Within PBEsol, a (101) slab of tetragonal Y$_5$Ru$_4$Ni intermetallic (P4/mmm, tetragonal) (13.2 Å film) is found to have a density of states within about 0.2 eV of the Fermi energy of 0.710 states/eV per atom.